- SnRhNiMn in I$\bar{4}$m2: r2SCAN lightness in the CIE L*a*b* color space 73, CIELAB a* -4, b* 5, metric chroma C*$_{ab}$ 6
- AuRhHf in I4mm: r2SCAN lightness in the CIE L*a*b* color space 70, CIELAB a* -1, b* -3, metric chroma C*$_{ab}$ 3
- PdBaP in P2$_1$3: r2SCAN lightness in the CIE L*a*b* color space 70, CIELAB a* 5, b* 6, metric chroma C*$_{ab}$ 8
- PtNi$_3$Zr$_4$ in Pmm2: r2SCAN lightness in the CIE L*a*b* color space 78, CIELAB a* 0.00, b* 2, metric chroma C*$_{ab}$ 2